{"compound": "gallium mononitride", "system": "Ca-In pair (CaGa–InGa), charge +1, spin 1, about Cs symmetry, nucleus: Ga with 4 N at 1.93 to 1.95 Å, 4.67 Å from the atom with the most spin, mean of 2 alike", "method": "HSE", "remark": "the isotropic part lacks core polarization", "⁶⁹Ga principal hyperfine coupling constant (smallest in magnitude) [MHz]": -2.30, "⁶⁹Ga principal hyperfine coupling constant (second largest in magnitude) [MHz]": -7.08, "largest-magnitude principal value of the ⁶⁹Ga hyperfine tensor [MHz]": -7.22}
{"compound": "gallium monoarsenide", "system": "As-vacancy pair (AsGa–VGa), charge -2, spin 1/2, about Cs symmetry, nucleus: Ga with 4 As at 2.45 to 2.46 Å, 6.11 Å from the atom with the most spin, mean of 2 alike", "method": "HSE", "remark": "the isotropic part lacks core polarization", "⁶⁹Ga principal hyperfine coupling constant (smallest in magnitude) [MHz]": 52.7, "⁶⁹Ga principal hyperfine coupling constant (second largest in magnitude) [MHz]": 53.0, "largest-magnitude principal value of the ⁶⁹Ga hyperfine tensor [MHz]": 57.7}
{"compound": "β-gallium oxide", "system": "Tc-for-Ga substitution, charge +3, spin 1/2, on the Ga site with 4 O at a mean 1.84 Å, about Cs symmetry, nucleus: Ga with 6 O at 1.90 to 2.23 Å, 3.55 Å from the atom with the most spin, mean of 2 alike", "method": "HSE", "remark": "the isotropic part lacks core polarization", "⁶⁹Ga principal hyperfine coupling constant (smallest in magnitude) [MHz]": 18.3, "⁶⁹Ga principal hyperfine coupling constant (second largest in magnitude) [MHz]": 19.1, "largest-magnitude principal value of the ⁶⁹Ga hyperfine tensor [MHz]": 25.1}